[DFT (r2SCAN)] NaAgCdSe2 (P3m1), (11-20) surface, 8.7 Å film: E_vac − E_CBM = 3.58 eV
[hybrid DFT (HSE06)] K4NaAt5 (R-3m), (11-20) surface, 7.5 Å film: E_vac − E_CBM = 2.15 eV
[r2SCAN+D3(BJ)] O5Sr2Zn3 (Immm), (010) surface, 6.3 Å thick layer: E_vac − E_CBM = 2.76 eV
[WC] In3PSb2 (Cm), (010) surface, 20.1 Å thick layer: E_vac − E_CBM = 4.16 eV
[DFT (r2SCAN)] Ba2O6SeSr (Fm-3m), (110) surface, 8.8 Å thick layer: E_vac − E_CBM = 2.79 eV
[HSEsol] Cs2PtF6 (caesium hexafluoroplatinate(IV)) (P-3m1), (11-20) surface, 9.3 Å thick layer: E_vac − E_CBM = 3.24 eV
[rVV10] Zr2TiS4Se2 (Cm), sheet, 2 layers: E_vac − E_CBM = 5.53 eV
[HSE03] CrI6LiRb2, slab model of the (10-10) surface, roughly 14 angstroms thick, using the ordered phase's crystallographic axes, outermost iodine atoms replaced by chlorine: E_vac − E_CBM = 3.74 eV